Calculated properties

rhombohedral Ra₂BiI in R-3m by r2SCAN+rVV10 → formation energy -1.47 eV atom⁻¹
orthorhombic NaSrAuGe in Ama2 by DFT-PBE → formation energy -0.49 eV atom⁻¹
monoclinic ZrI₂Cl₂ in P2/m by DFT-PBE → formation energy -1.31 eV atom⁻¹
trigonal KGdZr₄S₆ in P-3m1 by DFT-r2SCAN → formation energy -1.77 eV atom⁻¹
ZrIr in Cmcm by DFT-PBE → formation energy -0.88 eV atom⁻¹
orthorhombic KCdCrF₅ in Pmmm by r2SCAN+U → formation energy -2.63 eV atom⁻¹
hexagonal YRe₃O₁₂ in P6₃/m by DFT-HSE06 → formation energy -1.96 eV atom⁻¹ [experiment: YRe3O12 (phase not stated): formation enthalpy = -701.9 kcal/mol (298 K)]
hexagonal Sc₃FeAl₃Si₂ in P-62m by DFT-PBE → formation energy -0.67 eV atom⁻¹
tetragonal Bi₂VO₅ in I4mm by r2SCAN+U+rVV10 → formation energy -1.77 eV atom⁻¹
orthorhombic AgMnCrTe₄ in Imma by DFT-PBE → formation energy -0.18 eV atom⁻¹
hexagonal Ni₃Pd₃SiAs₂ in P-62m by DFT-r2SCAN → formation energy -0.43 eV atom⁻¹
triclinic K₃CuF₅ in P-1 by DFT-r2SCAN → formation energy -2.61 eV atom⁻¹
Co2C in Pnnm by DFT-r2SCAN → formation energy 0.25 eV atom⁻¹ [experiment: formation enthalpy = 16.7 kJ/mol (298 K)]
trigonal Mn₂Pt₃(CN)₆ in P-31m by DFT-r2SCAN → formation energy 0.05 eV atom⁻¹
perovskite CdVO₃ by DFT-r2SCAN → formation energy -2.08 eV atom⁻¹
tetragonal LiNiVO₄ in P4₁22 by r2SCAN+U → formation energy -2.13 eV atom⁻¹